{"compound": "Q³ α-cristobalite SiO2(101) surface (4.9 SiOH nm⁻²)", "system": "band of the Si-O stretch of OH bonded to Ru and Si (one mode per cell) at the reacting site after the step O-H* + Ru(EtCp)(dmpd) → O-Ru(dmpd)* + EtCpH (dmpd = 2,4-dimethylpentadienyl), supercell cross-section 1.6 nm²", "method": "DFT-PBEsol", "remark": "such values missed their lab check in r2SCAN+rVV10; the product may have lower forms", "harmonic wavenumber [cm-1]": 848}